## Mg2Pd4GaSn (space group R-3m)
DFT (r2SCAN) results
wavelength (dip in reflectance): 460 nm
reflectance (dip in reflectance): 20 %

## Ti3InC2 (space group P63/mmc)
DFT (r2SCAN) results
wavelength (dip in reflectance): 520 nm
reflectance (dip in reflectance): 47 %

## In3AuSr4 (space group #123)
DFT (r2SCAN) results
wavelength (dip in reflectance): 500 nm
reflectance (dip in reflectance): 50 %

## Zn9Mg2Ba (space group #166)
DFT (r2SCAN) results
wavelength (dip in reflectance): 670 nm
reflectance (dip in reflectance): 70 %

## Hf3N2 (space group #164)
DFT (r2SCAN) results
wavelength (dip in reflectance): 600 nm
reflectance (dip in reflectance): 46 %

## A15 V3Ge (space group Pm-3n)
DFT (r2SCAN) results
wavelength (dip in reflectance): 410 nm
reflectance (dip in reflectance): 57 %

## IrMnHf2 (space group #225)
DFT (r2SCAN) results
wavelength (dip in reflectance): 610 nm
reflectance (dip in reflectance): 49 %

## Fe3Ta (space group #225)
DFT (r2SCAN) results
wavelength (dip in reflectance): 400 nm
reflectance (dip in reflectance): 45 %

## SnRuLa (space group #12)
DFT (r2SCAN) results
wavelength (dip in reflectance): 440 nm
reflectance (dip in reflectance): 42 %

## CuPt3La2As4 (space group #115)
DFT (r2SCAN) results
wavelength (dip in reflectance): 650 nm
reflectance (dip in reflectance): 41 %

## Al7Ni3 (space group #229)
DFT (r2SCAN) results
wavelength (dip in reflectance): 490 nm
reflectance (dip in reflectance): 55 %

## Al3Ca (space group #166)
DFT (r2SCAN) results
wavelength (dip in reflectance): 470 nm
reflectance (dip in reflectance): 65 %

## PtGeBi (space group #198)
DFT (r2SCAN) results
wavelength (dip in reflectance): 550 nm
reflectance (dip in reflectance): 60 %

## delta-YH2 (space group #225)
DFT (r2SCAN) results
wavelength (dip in reflectance): 710 nm
reflectance (dip in reflectance): 1 %

## Ru2Ca3Ge4 (space group #12)
DFT (r2SCAN) results
wavelength (dip in reflectance): 570 nm
reflectance (dip in reflectance): 42 %

## TcTeS (space group #216)
DFT (r2SCAN) results
wavelength (dip in reflectance): 540 nm
reflectance (dip in reflectance): 39 %

## CoCaPN (space group #129)
DFT (r2SCAN) results
wavelength (dip in reflectance): 720 nm
reflectance (dip in reflectance): 20 %

## PtPdSe4 (space group #10)
r2SCAN+rVV10 results
wavelength (dip in reflectance): 690 nm
reflectance (dip in reflectance): 54 %

## Au5Ba6Ge (space group #65)
DFT (r2SCAN) results
wavelength (dip in reflectance): 420 nm
reflectance (dip in reflectance): 25 %

## Ca2YCu4Ge4 (space group Immm)
DFT (r2SCAN) results
wavelength (dip in reflectance): 520 nm
reflectance (dip in reflectance): 39 %

## LaSrBa2Se4 (space group #10)
r2SCAN+rVV10 results
wavelength (dip in reflectance): 720 nm
reflectance (dip in reflectance): 5 %

## Pt4Sr2LiGe3 (space group #115)
DFT (r2SCAN) results
wavelength (dip in reflectance): 420 nm
reflectance (dip in reflectance): 37 %

## SbAs2 (space group #12)
r2SCAN+rVV10 results
wavelength (dip in reflectance): 570 nm
reflectance (dip in reflectance): 37 %

## NiHoP (space group #194)
DFT (r2SCAN) results
wavelength (dip in reflectance): 400 nm
reflectance (dip in reflectance): 27 %

## Hf2S3 (space group #148)
DFT (r2SCAN) results
wavelength (dip in reflectance): 510 nm
reflectance (dip in reflectance): 13 %

## RuTa3Zr2 (space group #194)
DFT (r2SCAN) results
wavelength (dip in reflectance): 400 nm
reflectance (dip in reflectance): 46 %

## PdNiMg2As2 (space group #72)
DFT (r2SCAN) results
wavelength (dip in reflectance): 660 nm
reflectance (dip in reflectance): 19 %

## ZnRhNiHf (space group #119)
DFT (r2SCAN) results
wavelength (dip in reflectance): 500 nm
reflectance (dip in reflectance): 45 %

## LaB2C2 (space group #127)
DFT (r2SCAN) results
wavelength (dip in reflectance): 740 nm
reflectance (dip in reflectance): 21 %

## La3RuC3 (space group Cmcm)
DFT (r2SCAN) results
wavelength (dip in reflectance): 630 nm
reflectance (dip in reflectance): 37 %

## Sn2Zn2Sc (space group #63)
DFT (r2SCAN) results
wavelength (dip in reflectance): 680 nm
reflectance (dip in reflectance): 62 %

## SnWTi2 (space group #123)
DFT (r2SCAN) results
wavelength (dip in reflectance): 430 nm
reflectance (dip in reflectance): 49 %